Simulation summary

| compound | space group | case | method | remark | result |
|---|---|---|---|---|---|
| NiZnSi | P42/mmc | - | TM | - | density of states within about 0.2 eV of the Fermi level 0.482 states/eV per atom |
| cubic Sr₆AlFeO₂ | Fm3̄m | under uniaxial strain of -1.5% in the [111] direction | BEEF-vdW | - | density of states within about 0.2 eV of the Fermi level 0.990 states/eV per atom; spin polarisation near the Fermi level -87.68 %; largest spin moment on one atom 2.809 μB |
| CrRh | Pmma | - | HSE03 | - | density of states within about 0.2 eV of the Fermi level 0.919 states/eV per atom; mean Fermi velocity 3.995 10⁵ m/s |
| tetragonal CaCu₂Sn | P4/mmm | fixed CaPd₂Sn cell | HSE06 hybrid DFT | - | density of states within about 0.2 eV of the Fermi level 0.374 states/eV per atom; mean Fermi velocity 8.059 10⁵ m/s |
| Zr5Co | P4/mmm | - | HSEsol | - | density of states within about 0.2 eV of the Fermi level 0.790 states/eV per atom |
| hexagonal Zr₂Zn₂GaSn | P6̄m2 | fixed Zr₂Zn₂GaAl cell | DFT-LDA | - | density of states within about 0.2 eV of the Fermi level 0.290 states/eV per atom |
| Ni2CuZn | C2/m | on the lattice of Ir2CuZn | PBEsol+SOC | - | density of states within about 0.2 eV of the Fermi level 0.870 states/eV per atom; largest spin moment on one atom 0.126 μB; largest orbital moment on one atom, in size 0.013 μB |
| orthorhombic Ba₂Pd₃ | Immm | - | BEEF-vdW | - | density of states within about 0.2 eV of the Fermi level 0.319 states/eV per atom |
| orthorhombic Zr₂Co₂Ag | Immm | -0.75% isotropic strain within the (001) plane | r2SCAN meta-GGA | - | density of states within about 0.2 eV of the Fermi level 0.561 states/eV per atom; spin polarisation near the Fermi level -0.26 %; largest spin moment on one atom 0.932 μB; energy relative to the unstrained cell 1.313 meV/atom; mean in-plane stress, positive in tension -1.696 GPa |
| orthorhombic TiAl₃ | Pmmm | - | optB88-vdW | - | density of states within about 0.2 eV of the Fermi level 0.527 states/eV per atom |
| cubic VPd₃Se₄ | P4̄3m | - | optB88-vdW | - | density of states within about 0.2 eV of the Fermi level 1.154 states/eV per atom; elastic constant C11 34.89 GPa; elastic constant C12 19.07 GPa; elastic constant C44 -8.04 GPa |
| tetragonal AgCuIn | I4mm | -1.5% isotropic strain within the (100) plane | WC | - | density of states within about 0.2 eV of the Fermi level 0.258 states/eV per atom; mean Fermi velocity 11.49 10⁵ m/s; energy relative to the unstrained cell 0.474 meV/atom; mean in-plane stress, positive in tension 0.079 GPa |
| cubic NbCoNiAl | F4̄3m | under uniaxial strain of -1% in the [111] direction | PBEsol+SOC | - | density of states within about 0.2 eV of the Fermi level 1.001 states/eV per atom; largest spin moment on one atom 0.523 μB; largest orbital moment on one atom, in size 0.027 μB |
| TaAuAg | P4/nmm | - | DFT (PBEsol) | - | density of states within about 0.2 eV of the Fermi level 0.417 states/eV per atom; Drude plasma energy (mean over directions) 5.585 eV; Drude plasma energy (in the basal plane) 6.266 eV; Drude plasma energy (along c) 3.881 eV; resistivity times mean free path, ρλ (mean over directions) 12.47 10⁻¹⁶ Ω m²; resistivity times mean free path, ρλ (in the basal plane) 9.772 10⁻¹⁶ Ω m² |
| L12 CrPd₃ | - | +2.25% [110]/[001] shear strain | r2SCAN meta-GGA | not the ground state | density of states within about 0.2 eV of the Fermi level 1.361 states/eV per atom; mean Fermi velocity 2.710 10⁵ m/s; spin polarisation near the Fermi level 50.81 %; largest spin moment on one atom 3.438 μB; energy relative to the unstrained cell 1.935 meV/atom; shear stress 1.891 GPa |
| h-TiAl₂ | - | -1% isotropic strain within the (100) plane | DFT (PBEsol) | - | density of states within about 0.2 eV of the Fermi level 0.448 states/eV per atom; energy relative to the unstrained cell 2.294 meV/atom; mean in-plane stress, positive in tension -2.418 GPa |